When Nb2CoAl4 [Cm, monoclinic] (non-spin-polarized) is calculated with HSEsol (remark: doubtful: it includes the strain energy of another functional's geometry), the energy relative to the ferromagnetically initialized state is 862.1 meV per Co atom.
We ran TM on HfCo8 [I4/mmm] (spins alternating (001) planes) (remark: doubtful: it includes the strain energy of another functional's geometry) and found that its energy relative to the ferromagnetically initialized state is 189.4 meV per Co atom.
When CaYCo [Cmcm, orthorhombic] (non-spin-polarized) is calculated with MS0 (remark: doubtful: it includes the strain energy of another functional's geometry), the energy relative to the ferromagnetically initialized state is 224.5 meV per Co atom.
When Ag3Co3Al [R3m] (no spin) is calculated with AM05 (remark: doubtful: it includes the strain energy of another functional's geometry), the energy relative to the ferromagnetically initialized state is 95.77 meV per Co atom.
When Ta3NbCo8Ga4 [Pm-3m, cubic] (antiferromagnetic order between adjacent (111) planes) is calculated with r2SCAN meta-GGA (remark: doubtful: it includes the strain energy of another functional's geometry), the energy relative to the ferromagnetically initialized state is 314.8 meV per Co atom.
When Co3Al2Si [P4/mmm, tetragonal] (non-spin-polarized) is calculated with mBEEF (remark: doubtful: it includes the strain energy of another functional's geometry), the energy relative to the ferromagnetically initialized state is 98.23 meV per Co atom.
We ran HSE06 hybrid DFT on CdCoF5 [Immm, orthorhombic] (non-spin-polarized) (remark: doubtful: two programs disagree under PBEsol) and found that its energy relative to the ferromagnetically initialized state is 621.3 meV per Co atom.
We ran TM on CoPt7 [Fm-3m, cubic] (antiferromagnetic order between adjacent (001) planes) (remark: doubtful: it includes the strain energy of another functional's geometry) and found that its energy relative to the ferromagnetically initialized state is 47.70 meV per Co atom.
We ran AM05 on dicobalt boride (Co2B) [I4/mcm, tetragonal] (antiferromagnetic order between adjacent (001) planes) (remark: doubtful: it includes the strain energy of another functional's geometry) and found that its energy relative to the ferromagnetically initialized state is 61.75 meV per Co atom.
We ran r2SCAN meta-GGA on WCo6Al5 [Cmmm, orthorhombic] (antiferromagnetic order between adjacent (001) planes) (remark: doubtful: it includes the strain energy of another functional's geometry) and found that its energy relative to the ferromagnetically initialized state is 28.41 meV per Co atom.
When CoGaB2O6 [R-3, rhombohedral] (non-spin-polarized) is calculated with DFT (PBEsol), the energy relative to the ferromagnetically initialized state is -822.1 meV per Co atom.
We ran rev-vdW-DF2 on LiCoCl3 [Cmc2_1, orthorhombic] (non-spin-polarized) and found that its energy relative to the ferromagnetically initialized state is 999.5 meV per Co atom.
We ran RPA@PBEsol on Co6BSiGe [P-6, hexagonal] (non-spin-polarized) (remark: doubtful: it includes the strain energy of another functional's geometry) and found that its energy relative to the ferromagnetically initialized state is 68.82 meV per Co atom.
When CoAl6 [R-3m, rhombohedral] (antiferromagnetic order between adjacent (0001) planes) is calculated with MS-PBEl (remark: doubtful: it includes the strain energy of another functional's geometry), the energy relative to the ferromagnetically initialized state is 22.83 meV per Co atom.
When CoSnF6 [I4/m, tetragonal] (antiferromagnetic order between adjacent (001) planes) is calculated with r2SCAN meta-GGA (remark: doubtful: the run may have ended in a false, metastable or unconverged electronic or spin state), the energy relative to the ferromagnetically initialized state is -5.13 meV per Co atom.
We ran r2SCAN meta-GGA on NbAl2Co [I4/mmm, tetragonal] (antiferromagnetic order between adjacent (001) planes) (remark: doubtful: it includes the strain energy of another functional's geometry) and found that its energy relative to the ferromagnetically initialized state is 12.53 meV per Co atom.